First-principles data

O7Tm2V2 (space group No. 227) by r2SCAN+U → TC without 4f moments 60 K, MFA critical temperature neglecting the 4f magnetic moments 87 K, Curie-Weiss temperature ΘCW (4f moments not included) 87 K, magnon bandwidth 60 meV, spin-wave stiffness 105 meV Å², micromagnetic exchange constant 0.69 pJ/m
ErFe2Si2 (space group I4/mmm) by r²SCAN → TC without 4f moments 972 K, MFA critical temperature neglecting the 4f magnetic moments 1630 K, Curie-Weiss temperature ΘCW (4f moments not included) 1630 K, magnon bandwidth 735 meV, spin-wave stiffness 357 meV Å², micromagnetic exchange constant 9.3 pJ/m